{"formula": "NiRhSn₄ (211)", "sg": "I422", "case": "treated as non-magnetic", "xc": "DFT-r2SCAN", "surface energy γ [J m⁻²]": 0.75}
{"formula": "MnFeB", "sg": "C2/m", "case": "(100) surface", "xc": "DFT-r2SCAN", "surface energy γ [J m⁻²]": 2.31}